Calculated properties

NiWO4 (P2/c), at 6 GPa by PBEsol+DMFT => highest long-lived on-site d-electron moment in the paramagnetic (PM) phase 1.815 Bohr magnetons, largest instantaneous d-shell moment m_inst 1.871 Bohr magnetons
Rh2Co (Cm, no. 8), FM configuration by PBEsol => net magnetization 0.84 Bohr magnetons per atom
ordered GaTe0.5Se0.5 (P-6m2, no. 187) by MACE-MPA-0+D3(BJ) (machine-learned potential) => G_Hill 19.28 GPa, Hill Young's modulus E_H 48.22 GPa, highest zone-center phonon frequency of the computed cell 274.5 1/cm, energy relative to the P63mc ordering 4.879 meV atom⁻¹, polycrystalline Poisson's ratio ν (Hill average) 0.251
RhPt7 (Fm-3m), on the lattice of RhLi7 by r2SCAN => electronic DOS in a window of about ±0.2 eV centered on the Fermi energy 1.999 states/eV per atom